Computed values

Compound; Space group; Functional; Lattice constant a [Å]; Lattice constant c [Å]; Density [g/cm³]; Mean distance to the nearest neighbour [Å]; Shortest distance between two atoms [Å]
PbHgTi4C2; P-6m2, hexagonal; DFT-PBEsol; 3.136; 13.88; 8.757; 2.334; 2.118